{"formula": "SrCo2Ga5 (100) surface", "sg": "Immm", "case": "film 9.9 angstroms in thickness", "xc": "PBEsol", "mean density of states in a window of roughly ±0.2 eV centred on EF [states/eV per atom]": 0.648}
{"formula": "CaAu2GaAl", "case": "(100)-oriented film, thickness: approx. 8 Å", "xc": "HSEsol+SOC", "mean density of states in a window of roughly ±0.2 eV centred on EF [states/eV per atom]": 0.463}
{"formula": "Zr3PtN (110) surface", "sg": "Cmcm", "case": "film 9.6 angstroms in thickness", "xc": "r2SCAN", "mean density of states in a window of roughly ±0.2 eV centred on EF [states/eV per atom]": 0.660}
{"formula": "Zr3Co2Cu", "sg": "P4/mmm", "xc": "r2SCAN", "mean density of states in a window of roughly ±0.2 eV centred on EF [states/eV per atom]": 0.953}
{"formula": "FeCo2B", "case": "(010)-oriented film, thickness: approx. 10 Å", "xc": "PBEsol", "mean density of states in a window of roughly ±0.2 eV centred on EF [states/eV per atom]": 1.027, "spin polarisation near the Fermi level [%]": -54.10, "maximum atom-resolved spin moment [μB]": 2.287}
{"formula": "MgHfZrZn", "sg": "P4mm", "xc": "HSE06", "mean density of states in a window of roughly ±0.2 eV centred on EF [states/eV per atom]": 0.710, "mean Fermi speed [10⁵ m/s]": 3.594}
{"formula": "FeAl5 (001) surface", "sg": "Pmma", "case": "film 20.8 angstroms in thickness", "xc": "OFR2", "mean density of states in a window of roughly ±0.2 eV centred on EF [states/eV per atom]": 0.407}
{"formula": "TaW4Mo (10-10) surface", "sg": "P-3m1", "case": "film 11.7 angstroms in thickness", "xc": "HSE06", "mean density of states in a window of roughly ±0.2 eV centred on EF [states/eV per atom]": 0.454}
{"formula": "Y3Ni2CuAl3 (10-10) surface", "sg": "P-62m", "case": "film 12.1 angstroms in thickness", "xc": "HSE06", "mean density of states in a window of roughly ±0.2 eV centred on EF [states/eV per atom]": 0.589}
{"formula": "SrIrCoSi2 (100) surface", "sg": "I-4m2", "case": "film 8.0 angstroms in thickness", "xc": "OFR2", "mean density of states in a window of roughly ±0.2 eV centred on EF [states/eV per atom]": 0.489}
{"formula": "HfPd3Al2", "sg": "P-3m1", "case": "(10-10) surface, 3.8 Å film", "xc": "PBEsol", "mean density of states in a window of roughly ±0.2 eV centred on EF [states/eV per atom]": 0.732}
{"formula": "4H-Ag", "sg": "P63/mmc", "xc": "MS-PBEl", "mean density of states in a window of roughly ±0.2 eV centred on EF [states/eV per atom]": 0.274, "mean Fermi speed [10⁵ m/s]": 13.68}
{"formula": "Ca2Pd4InSn", "case": "(10-10)-oriented film, ca. 8 Å thick, outermost calcium exchanged for strontium", "xc": "HSE06", "remark": "doubtful", "mean density of states in a window of roughly ±0.2 eV centred on EF [states/eV per atom]": 0.404}
{"formula": "LaScNi2Sn2 (10-10) surface", "sg": "P-3m1", "case": "film 11.5 angstroms in thickness", "xc": "r2SCAN+SOC", "mean density of states in a window of roughly ±0.2 eV centred on EF [states/eV per atom]": 0.755}
{"formula": "La6SbTe3S2 (010) surface", "sg": "C2/m", "case": "film 6.5 angstroms in thickness", "xc": "r2SCAN", "mean density of states in a window of roughly ±0.2 eV centred on EF [states/eV per atom]": 0.528}
{"formula": "TaMoS2Se2", "sg": "P2/m", "case": "ultrathin sheet, 2 monolayers", "xc": "r2SCAN+D3(BJ)", "mean density of states in a window of roughly ±0.2 eV centred on EF [states/eV per atom]": 0.490}